DFT (r2SCAN) run on S segregated at the Σ5 (210)[001] symmetric tilt grain boundary in bcc Mo, Γ = 1/0.89 atoms/nm² (remark: this method missed its lab check) finished: solute segregation energy to the lowest-energy site from a substitutional site in bulk Mo (negative if bound) = -2.70 eV